Task: estimate the DFT-r2SCAN result for orthorhombic bismuth titanium fluoride Bi₃TiF₁₃ (Cmcm).
Answer: bulk modulus B 34 GPa